First-principles data

## FeNbB4 (P6/mmm, hexagonal), Cr atom occupying a Fe lattice site (Cr_Fe), substituted fraction x = 1/4
DFT-LDA results
remark: doubtful: it includes the strain energy of another functional's geometry
substitution energy: -0.07 eV

## TiPt2Al (P4/mmm)
EAM (force field) results
remark: doubtful: it relaxed to a cell whose proportions differ from the given one's by over 8%; without LO-TO splitting
highest optical phonon frequency at Γ: 276 cm^-1